HfTi5C4N2 in #156, (01-14) surface plane; DFT-r2SCAN; adsorption energy of whole NH3 in r2SCAN: -1.03 eV
Sm2HfN3 in C2/m, (131) surface; DFT-r2SCAN; adsorption energy of whole NH3 in r2SCAN: -0.74 eV
Sc4As3Se in #187, (10-10) surface plane; DFT-r2SCAN; adsorption energy of whole NH3 in r2SCAN: -1.24 eV
Ba5Hg3O in P4/nmm, (001) surface; DFT-r2SCAN; adsorption energy of whole NH3 in r2SCAN: -0.56 eV
Ti3O2N2 in Cmmm, (010) surface; DFT-r2SCAN; adsorption energy of whole NH3 in r2SCAN: -1.12 eV
NaY14Ga3S12 in #8, (301) surface plane; DFT-r2SCAN; adsorption energy of whole NH3 in r2SCAN: -0.99 eV
Sc6Ge2CSe3 in #12, (131) surface plane; DFT-r2SCAN; adsorption energy of whole NH3 in r2SCAN: -1.10 eV
BaMg2AsN in #63, (112) surface plane; DFT-r2SCAN; adsorption energy of whole NH3 in r2SCAN: -0.87 eV
ScCu14Al in #123, (101) surface plane; DFT-r2SCAN; adsorption energy of whole NH3 in r2SCAN: -1.27 eV
Li3Mg22ZrGe13 in R3, (0001) surface; DFT-r2SCAN; adsorption energy of whole NH3 in r2SCAN: -1.54 eV
BaSrGe in #62, (001) surface plane; DFT-r2SCAN; adsorption energy of whole NH3 in r2SCAN: -0.69 eV